Computed values

With PBEsol, we obtain for a neutral carbon vacancy (V_C) (site 2 of 4) in Ta5Zr2C7 (space group C2/m, monoclinic) (28-atom cell, from the pure elements) an E_f of 0.57 eV.

Calculations on a two-dimensional crystal of MoWS2Se2 (space group Pm, monoclinic) (2 layers) with vdW-DF (remark: doubtful) yield a conduction band minimum below the vacuum level of 4.96 eV.